Computed values

intermetallic TiAl (space group P4/mmm), Cl_i, most stable site, Cl next to 1 Al and 4 Ti, host Al displaced off the lattice sites / DFT-r2SCAN (remark: run without spin, though r2SCAN would give the crystal moments) / minimum Cl-Al distance 2.14 angstrom / minimum Cl-Ti distance 2.32 angstrom / off-centre distance of chlorine from the closest ideal aluminum site (vacated) 1.32 angstrom